At the HSE06 level, a (110)-oriented tetragonal Sc2NiIn surface (space group P4/mmm) (11.2 Å film) (remark: doubtful: it includes the strain energy of another functional's geometry) shows a specific surface energy of 1.20 J/m2.

At the vdW-DF3-opt1 level, Zn substituting for Al in Sc4InAl2N7 (space group R-3m) (16.7% Zn) shows a calculated widest band gap in the vicinity of the Fermi level of 0.868 eV and a calculated HOMO-LUMO gap of 0.000 eV.